Computed values

HfGa (Pnma, orthorhombic) by DFT-PBEsol -> magnetic moment per atom 0.0 μB/atom